DFT results

We ran DFT (PBEsol) on Sb incorporated on the Sn sublattice (Sb$_{\mathrm{Sn}}$) (site 2 of 2) in monoclinic SnGe$_{4}$ (space group #8) (sublattice concentration 1/6) and found that its substitutional energy is 0.55 eV.